Simulation summary

When the gas-phase electron-impact dissociative ionization GaCl₃(OH₂) + e⁻ → H₂O⁺ + GaCl₃ + 2e⁻ is calculated with CCSD(T)//ωB97X-D3(BJ) (remark: not checked against measurements), the minimum energy thermochemically required for the reaction at 0 K is 13.34 eV.

We ran PBE0-D3(BJ)//ωB97X-D3(BJ) on the gas-phase ion-pair formation e⁻ + InMe2(iBu) → InMe(iBu)⁺ + CH3⁻ + e⁻ (remark: not checked against measurements) and found that its minimum energy thermochemically required for the reaction at 0 K is 8.21 eV.

When the gas-phase dissociative ionization e⁻ + GeMeI2 → GeI2 + CH3⁺ + 2 e⁻ is calculated with B2GP-PLYP-D3(BJ)//ωB97X-D3(BJ) (remark: not checked against measurements), the minimum energy thermochemically required for the reaction at 0 K is 11.17 eV.

We ran ωB97M-V//ωB97X-D3(BJ) on the gas-phase ion-pair formation e⁻ + Ga(vinyl)3 → Ga(vinyl)2⁺ + C2H3⁻ + e⁻ (remark: not checked against measurements) and found that its minimum energy thermochemically required for the reaction at 0 K is 8.94 eV.

We ran PBE0-D3(BJ)//ωB97X-D3(BJ) on the gas-phase dissociative ionization e⁻ + Co(CO)(NO)(CNMe) → Co(CO)(NO)⁺ + CNMe + 2 e⁻ (CNMe: methyl isocyanide) (remark: not checked against measurements) and found that its minimum energy thermochemically required for the reaction at 0 K is 9.09 eV.

When the polar dissociation of an isolated GeO(OH) molecule to GeO⁺ and OH⁻ by electron impact is calculated with PBE0-D3(BJ)//ωB97X-D3(BJ) (remark: not checked against measurements), the minimum energy thermochemically required for the reaction at 0 K is 10.86 eV.

When the gas-phase ion-pair formation e⁻ + AlF(NH2)2 → Al(NH2)2⁺ + F⁻ + e⁻ is calculated with r²SCAN-D4//ωB97X-D3(BJ) (remark: not checked against measurements), the minimum energy thermochemically required for the reaction at 0 K is 10.21 eV.

We ran ωB97M-V//ωB97X-D3(BJ) on the polar dissociation of an isolated CoCl₂(AsH₃) molecule to CoCl(AsH₃)⁺ and Cl⁻ by electron impact (remark: not checked against measurements) and found that its minimum energy thermochemically required for the reaction at 0 K is 7.56 eV.

When the gas-phase dissociative electron attachment e⁻ + Nb(NtBu)F3 → NbF3⁻ + NtBu is calculated with B2GP-PLYP-D3(BJ)//ωB97X-D3(BJ) (remark: not checked against measurements; a ground state's spin is unsure), the minimum energy thermochemically required for the reaction at 0 K is 4.96 eV.

When the gas-phase electron-impact dissociative ionization WFCl + e⁻ → F⁺ + WCl + 2e⁻ is calculated with PBE0-D3(BJ)//ωB97X-D3(BJ) (remark: not checked against measurements; includes a large, rough spin-orbit shift; a ground state's spin is unsure), the minimum energy thermochemically required for the reaction at 0 K is 23.07 eV.

When the gas-phase electron-impact dissociative ionization Co(CO)₂(NO)(NH₃) + e⁻ → NH₃⁺ + Co(CO)₂(NO) + 2e⁻ is calculated with B2GP-PLYP-D3(BJ)//ωB97X-D3(BJ) (remark: not checked against measurements), the minimum energy thermochemically required for the reaction at 0 K is 11.09 eV.

When the gas-phase dissociative electron attachment e⁻ + MoO2Cl(OMe) → MoO2Cl + OCH3⁻ is calculated with B2GP-PLYP-D3(BJ)//ωB97X-D3(BJ) (remark: not checked against measurements), the minimum energy thermochemically required for the reaction at 0 K is 2.85 eV.

We ran ωB97M-V//ωB97X-D3(BJ) on the polar dissociation of an isolated ZrF(OH) molecule to Zr(OH)⁺ and F⁻ by electron impact (remark: not checked against measurements; a ground state's spin is unsure) and found that its minimum energy thermochemically required for the reaction at 0 K is 9.45 eV.

We ran B2GP-PLYP-D3(BJ)//ωB97X-D3(BJ) on the gas-phase dissociative electron attachment e⁻ + ZrCl3(OMe) → ZrCl2(OMe)⁻ + Cl (remark: not checked against measurements) and found that its minimum energy thermochemically required for the reaction at 0 K is 4.13 eV.

We ran B2GP-PLYP-D3(BJ)//ωB97X-D3(BJ) on dissociative electron capture by gaseous CHFBr to give CHBr + F⁻ (remark: not checked against measurements; a ground state's spin is unsure) and found that its minimum energy thermochemically required for the reaction at 0 K is 1.51 eV.

When the gas-phase ion-pair formation e⁻ + tBuCl → tBu⁺ + Cl⁻ + e⁻ (parent molecule: tert-butyl chloride) is calculated with PBE0-D3(BJ)//ωB97X-D3(BJ) (remark: not checked against measurements), the minimum energy thermochemically required for the reaction at 0 K is 6.69 eV.

We ran CCSD(T)//ωB97X-D3(BJ) on the gas-phase dissociative electron attachment e⁻ + GaMe2(NH2) → GaMe(NH2)⁻ + CH3 (remark: not checked against measurements) and found that its minimum energy thermochemically required for the reaction at 0 K is 2.10 eV.

We ran PBE0-D3(BJ)//ωB97X-D3(BJ) on the gas-phase electron-impact dissociative ionization MoClBr + e⁻ → Br⁺ + MoCl + 2e⁻ (remark: not checked against measurements) and found that its minimum energy thermochemically required for the reaction at 0 K is 15.07 eV.

We ran CCSD(T)//ωB97X-D3(BJ) on the gas-phase ion-pair formation e⁻ + RuO2 → RuO⁺ + O⁻ + e⁻ (remark: not checked against measurements; some of this molecule's thresholds have a large triples correction; a ground state's spin is unsure; spin-contaminated) and found that its minimum energy thermochemically required for the reaction at 0 K is 12.66 eV.

We ran r²SCAN-D4//ωB97X-D3(BJ) on the gas-phase dissociative ionization e⁻ + InMe(OSiH3) → In(OSiH3) + CH3⁺ + 2 e⁻ (remark: not checked against measurements) and found that its minimum energy thermochemically required for the reaction at 0 K is 10.69 eV.

We ran r²SCAN-D4//ωB97X-D3(BJ) on the gas-phase dissociative ionization e⁻ + NbFCl2 → NbCl2 + F⁺ + 2 e⁻ (remark: not checked against measurements) and found that its minimum energy thermochemically required for the reaction at 0 K is 23.41 eV.

We ran B2GP-PLYP-D3(BJ)//ωB97X-D3(BJ) on e + OCH₂CF₃ → H + CF₃CHO+ + 2e (dissociative ionization, gas phase) (parent molecule: 2,2,2-trifluoroethoxyl radical) (remark: not checked against measurements) and found that its minimum energy thermochemically required for the reaction at 0 K is 12.07 eV.

We ran CCSD(T)//ωB97X-D3(BJ) on e + CoF(NH₂) → F + Co(NH₂)+ + 2e (dissociative ionization, gas phase) (remark: not checked against measurements) and found that its minimum energy thermochemically required for the reaction at 0 K is 12.82 eV.

We ran PBE0-D3(BJ)//ωB97X-D3(BJ) on dissociative electron attachment to gas-phase Mo(O)H₂ yielding Mo(O)H⁻ + H (remark: not checked against measurements; a ground state's spin is unsure) and found that its minimum energy thermochemically required for the reaction at 0 K is 1.63 eV.

We ran ωB97M-V//ωB97X-D3(BJ) on the gas-phase dissociative ionization e⁻ + ScF → Sc⁺ + F + 2 e⁻ (remark: not checked against measurements; spin-contaminated) and found that its minimum energy thermochemically required for the reaction at 0 K is 12.58 eV.

We ran ωB97M-V//ωB97X-D3(BJ) on the gas-phase dissociative ionization e⁻ + Nb(NtBu)F3 → NbF3⁺ + NtBu + 2 e⁻ (remark: not checked against measurements) and found that its minimum energy thermochemically required for the reaction at 0 K is 13.84 eV.

When the gas-phase electron-impact dissociative ionization Co(SiCl₃)(CO)₄ + e⁻ → CO⁺ + Co(SiCl₃)(CO)₃ + 2e⁻ is calculated with ωB97M-V//ωB97X-D3(BJ) (remark: not checked against measurements; the double hybrid and the other functionals disagree), the minimum energy thermochemically required for the reaction at 0 K is 15.62 eV.

We ran r²SCAN-D4//ωB97X-D3(BJ) on the gas-phase dissociative ionization e⁻ + SnH3Et → SnH2Et + H⁺ + 2 e⁻ (remark: not checked against measurements) and found that its minimum energy thermochemically required for the reaction at 0 K is 16.70 eV.

We ran PBE0-D3(BJ)//ωB97X-D3(BJ) on the gas-phase dissociative ionization e⁻ + HfCl2(OMe)2 → HfCl(OMe)2⁺ + Cl + 2 e⁻ (remark: not checked against measurements) and found that its minimum energy thermochemically required for the reaction at 0 K is 11.79 eV.

When the gas-phase ion-pair formation e⁻ + BMe2(OEt) → BMe(OEt)⁺ + CH3⁻ + e⁻ is calculated with PBE0-D3(BJ)//ωB97X-D3(BJ) (remark: not checked against measurements), the minimum energy thermochemically required for the reaction at 0 K is 9.95 eV.

When the gas-phase ion-pair formation e⁻ + SnMe3(SiMe3) → SnMe2(SiMe3)⁺ + CH3⁻ + e⁻ is calculated with ωB97M-V//ωB97X-D3(BJ) (remark: not checked against measurements), the minimum energy thermochemically required for the reaction at 0 K is 8.78 eV.

We ran B2GP-PLYP-D3(BJ)//ωB97X-D3(BJ) on the gas-phase dissociative ionization e⁻ + Sn(O2CH) → Sn + O2CH⁺ (rearranged) + 2 e⁻ (remark: not checked against measurements; an atom's spin-orbit lowering may be too small) and found that its minimum energy thermochemically required for the reaction at 0 K is 11.63 eV.